First-principles data

B3AlP3As in Amm2, #38 / WC / theoretical band gap 0.00 eV